[DFT (r2SCAN)] Zn substituting for Sc at the Σ5 (310)[001] symmetric tilt grain boundary in L12 Al3Sc, substituting on the most compressed Sc site, one solute atom per 1.06 nm² (remark: not checked against measurements): bulk-to-segregation-site energy difference for the solute, substitutional in bulk Al₃Sc as reference (negative = exothermic segregation) = -0.07 eV